First-principles data

| Crystal | System | Method | Remark | Zn 2p core-level binding energy shift relative to the Zn average in the defect-free film [eV] |
|---|---|---|---|---|
| a-InGaZnO₄ model prepared by cooling at 3 K/ps | Zn atom (neighbours O at 1.96, 1.96, 2.00, 2.14 and 2.34 Å; nearest metal Ga at 2.80 Å; 3.02 Å from the defect) at interstitial H (charge +1; as a hydroxyl; nearest metals Zn at 2.4 Å, In at 2.7 Å, Zn at 2.9 Å, Ga at 3.0 Å and Zn at 3.0 Å) | HSE06 ΔSCF on r²SCAN geometries | not checked against measurements; a learned potential made the glass; includes a lasting rearrangement of the glass; without the cell's charged background, about 0.2 eV higher per unit of positive charge | -0.21 |